{"compound": "cubic RhAl (rhodium aluminide)", "space_group": "Pm-3m, cubic", "system": "Ar bound to the Al vacancy, 8 Rh and 6 Al around the argon atom", "method": "RPBE on rescaled r²SCAN geometries", "remark": "not checked against measurements; the small cell strains the interstitial, raising its energy", "binding energy of interstitial Ar to the vacancy (positive if they attract, without zero-point energy) [eV]": 6.58, "binding energy of interstitial Ar to the vacancy (positive if they attract, with zero-point energy from r2SCAN) [eV]": 6.59}
{"compound": "hydroxylated monoclinic HfO₂(-111) with terminal and bridging OH densities of 2.3 and 2.3 nm⁻² respectively", "system": "band of the skeletal bend at Mo bonded to Cl and four O (mixed with the skeletal bend at Hf bonded to seven O; one mode per cell) at the reacting site before the step O-H* + O-MoO2Cl* → (O)2MoO2* + HCl (earlier: MoO2Cl2 binds at O-H and loses Cl as HCl), supercell cross-section 1.3 nm²", "method": "rev-vdW-DF2", "remark": "such values missed their lab check in r2SCAN+rVV10; other bonds also changed, which the equation doesn't show; less sure, as it couples to atoms that were held", "harmonic wavenumber [cm-1]": 294}
{"compound": "GaAl3P4", "space_group": "P-43m", "system": "Ca on Ga's site, an ordered alloy", "method": "r²SCAN", "distance from the Ca atom to its nearest neighbour, P (charge 0) [Å]": 2.69, "displacement of the Ca atom from the lattice site (charge 0) [Å]": 0.26, "distance from the Ca atom to its nearest neighbour, P (charge -1) [Å]": 2.69, "displacement of the Ca atom from the lattice site (charge -1) [Å]": 0.03}
{"compound": "InP (indium monophosphide)", "system": "interstitial antimony diffusion, path: the lowest for long-range travel, charge +3", "method": "HSE06", "remark": "a rival form or path lies close; the same calculation in r2SCAN missed its lab check", "lowest principal value of the saddle's elastic dipole less the ground state's orientation average (positive if it expands the crystal) [eV]": -5.2, "middle principal value of the saddle's elastic dipole less the ground state's orientation average (positive if it expands the crystal) [eV]": -4.9, "highest principal value of the saddle's elastic dipole less the ground state's orientation average (positive if it expands the crystal) [eV]": 6.2}
{"compound": "isolated Sb adatom at a close-packed step edge of Al(100)", "method": "GGA-PBEsol", "remark": "the same calculation in r2SCAN+rVV10 missed its lab check on barriers", "hopping barrier on the upper terrace [eV]": 0.655, "hopping barrier along the step's foot [eV]": 0.383, "barrier for descending the step by a hop, from its upper edge [eV]": 0.895, "Ehrlich-Schwoebel barrier by a hop (descent saddle less terrace saddle) [eV]": 0.238, "barrier for descending the step by exchange, from its upper edge [eV]": 1.059, "Ehrlich-Schwoebel barrier by exchange (descent saddle less terrace saddle) [eV]": 0.402}
{"compound": "α-cristobalite SiO₂(101) slab bearing 4.9 single silanols (≡Si-OH) per square nanometer of surface", "system": "band of the symmetric N-C stretch of CH3 bonded to N (3 modes per cell) at the reacting site after the step Zn-O-H* + Hf(NMe2)4 → Zn-O-Hf(NMe2)3* + HNMe2 (earlier: ZnMe2 binds at O-H and loses Me as CH4, then H2O replaces the grafted group's Me with OH, releasing CH4), supercell cross-section 1.6 nm²", "method": "GGA-PBEsol", "remark": "such values missed their lab check in r2SCAN+rVV10; the product may have lower forms", "harmonic wavenumber (intensity-weighted mean) [cm-1]": 955}
{"compound": "reaction Al(EtCp)(CH3)2* → Al(CH3)2* + (EtCp)* on Al-terminated RuAl(100)", "method": "rev-vdW-DF2", "remark": "this method missed its lab check; an adsorbate's ring lies on the surface, and has nearly left its metal", "activation barrier from the adsorbed reactant [eV]": 0.44}
{"compound": "Y₂O₃ (amorphous)", "system": "reaction Y-O + HBr → Y-Br + H-O of one molecule with one Y-O bond, a single bond of length 2.2 Å selected for low TS energy, target Y bound to 6 O, departing O bound to 4 Y at 92°, 113° and 136° from the bond", "method": "PBE0-D3(BJ) on r²SCAN+rVV10 geometries", "remark": "a learned potential made the glass; the molecule falls apart with no barrier", "theoretical gap of the cell at Γ (in the product) [eV]": 5.87}
{"compound": "hydroxylated hexagonal La2O3(0001), with 10.0 OH per nm²", "system": "W atom (in F5W; bonded to 5 F, and to 2 O of the surface) of the adsorbed product of the step O-H* + WF6 → O-WF5* + HF, coverage 0.83 per nm²", "method": "r²SCAN on r²SCAN+rVV10 geometries", "remark": "one of several forms of this termination; the surface is metastable, as it has a lower form; the product may have lower forms", "Bader charge of W (ground state) [e]": 3.20}
{"compound": "gallium zinc oxide (amorphous, 1 Ga per 1 Zn)", "system": "O atom (neighbours Ga at 1.82 Å (which has 4 O), Zn at 1.89 Å (3 O), Ga at 1.89 Å (4 O); 2.89 Å from the defect) at an O vacancy (charge +2; the missing O was bonded to 2 Ga and 2 Zn; nearest metals Ga at 1.9 Å, Zn at 2.2 Å, Zn at 2.3 Å, Ga at 3.3 Å and Zn at 3.6 Å)", "method": "r²SCAN", "remark": "not checked against measurements; a learned potential made the glass; includes a lasting rearrangement of the glass; without the cell's charged background, about 0.2 eV higher per unit of positive charge; with the core hole its sign may differ", "initial-state O 1s binding-energy shift (relative to its element's mean in the defect-free film) [eV]": 0.39, "initial-state O 1s binding-energy shift (relative to the same atom without the defect) [eV]": 0.85}
{"compound": "amorphous Ta₂O₅ surface at a coverage of 4.7 OH per nm²", "system": "Cl atom (bonded to Ta of the surface) of reacted SiH2Cl2 (split into ClH2Si (on O) and Cl (on Ta)), θ = 0.79 nm⁻²", "method": "PBEsol ΔSCF on r²SCAN+rVV10 geometries", "remark": "not checked against measurements; one small patch, and a learned potential made the glass; the surface is metastable, as it has a lower form; other products may be lower", "core-level Cl 2p3/2 binding-energy shift (relative to Cl bonded to Si in gaseous SiH2Cl2) [eV]": -3.85}
{"compound": "In at the coincidence interface of Ru(0001) with bcc Ta(110)", "system": "one solute atom per 0.76 nm², matched at 6:5 surface cells, rotated by 19.5°, Ta strained by 0.2% and -1.8%", "method": "RPBE", "remark": "the same calculation in r2SCAN missed its lab check; an idealized interface, with no sites tried inside the Ta; the conductor would break within itself first", "Rice-Wang change in the work of separation per solute atom (negative if embrittling) (solute on the Ru fracture surface) [eV]": -1.96}
{"compound": "monoclinic gallium sesquioxide", "system": "S_O-v_Ga associate, 4 O around the Ga site (mean 1.84 Å) and 3 Ga around the O site (mean 1.87 Å), M = 1 μ_B for charge 0, 0 μ_B for charge -1", "method": "DD-r²SCAN", "remark": "the same atoms are lower as another defect; such barriers missed their lab check, and real ones can be far lower", "classical capture barrier from the configuration-coordinate curves (electron capture at charge 0) [eV]": 0.04, "Marcus capture barrier (electron capture at charge 0) [eV]": 0.05}
{"compound": "In-Ga-Zn oxide (amorphous, 1:3:2 metal atomic ratio)", "system": "O atom (bonded to 2 Ga and 1 Zn; 3.21 Å from the defect) at an O vacancy holding one H (charge -1; as H on metal; the missing O was bonded to 2 Ga and 1 Zn; nearest metals Ga at 1.5 Å, Ga at 1.7 Å, Zn at 2.3 Å, Ga at 3.2 Å and Ga at 3.3 Å)", "method": "LAK on r²SCAN geometries", "remark": "such values missed their lab check; a learned potential made the glass; metals trap two of the electrons, and in HSE06 such forms are almost never as stable as charge +1", "quadrupole coupling C_Q of ¹⁷O [MHz]": 4.17}
{"compound": "gaseous Ga(OiPr)", "system": "name: isopropoxogallium", "method": "G0W0@ωB97X-D3(BJ)//ωB97X-D3(BJ)", "remark": "not checked against measurements", "binding energy of occupied level 2 (counted from the highest, with levels of like energy grouped) [eV]": 9.9, "binding energy of occupied level 3 (counted from the highest, with levels of like energy grouped) [eV]": 10.7, "binding energy of occupied level 4 (counted from the highest, with levels of like energy grouped) [eV]": 12.8, "binding energy of occupied level 5 (counted from the highest, with levels of like energy grouped) [eV]": 13.9, "binding energy of occupied level 6 (counted from the highest, with levels of like energy grouped) [eV]": 14.0, "binding energy of occupied level 7 (counted from the highest, with levels of like energy grouped) [eV]": 14.7}
{"compound": "Si₃H₈/Mo₃Si(110) (Si termination, PF₃ precoverage 3.7 nm⁻²)", "system": "cell cross-section 1.35 nm^2", "method": "RPBE//rev-vdW-DF2", "remark": "the same calculation in rev-vdW-DF2 missed its lab check on clean surfaces; the layer rearranges into a higher form than its reference, and a lower one may exist", "adsorption energy (negative if bound) [eV]": 0.55}